{"compound": "Y4Zn4AlPb", "space_group": "P4/m", "method": "HSE06", "calculated band gap [eV]": 0.0}
{"compound": "Pd6B", "space_group": "C2/c, monoclinic", "system": "neutral B vacancy defect (VB), 42-site supercell", "method": "r2SCAN", "density of states within about 0.4 eV of the Fermi level [states/eV per atom]": 1.054}
{"compound": "Si5C3", "space_group": "P3m1", "system": "(11-20) surface, 6.3 Å film", "method": "PBEsol", "remark": "doubtful: the gap is so narrow that the bands may be crossed or inverted", "calculated smallest direct gap [eV]": 0.094}
{"compound": "Y3GaSi3", "space_group": "Imm2, orthorhombic", "system": "neutral Si vacancy defect (VSi) (7-fold site), pure-element reservoirs, 35-atom supercell", "method": "r2SCAN+SOC", "remark": "doubtful: it includes the strain energy of another functional's geometry", "formation energy [eV]": 2.4}
{"compound": "KOsF6", "space_group": "R-3, rhombohedral", "method": "optB86b-vdW", "magnetic moment [μB/atom]": 0.4}
{"compound": "ScNi2Ag", "space_group": "P4/mmm, tetragonal", "system": "Ti atom occupying a Sc lattice site (TiSc), 1 in every 8 substituted", "method": "SevenNet-0 (machine-learned potential)", "substitution energy [eV]": 0.2}
{"compound": "PtCu6(001) slab", "space_group": "I4/mmm, tetragonal", "system": "11.4-Å-thick slab", "method": "HISS", "density of states within about 0.2 eV of the Fermi level [states/eV per atom]": 0.241}
{"compound": "Mg2C3", "space_group": "Pnnm", "system": "Li substituting for Mg, 1 in 16", "method": "vdW-DF-cx", "remark": "doubtful: the moment doesn't fit the electron count, so bands are partly filled on this k-mesh", "net spin moment of the cell [μB]": 0.644, "largest spin moment on one atom [μB]": 0.047}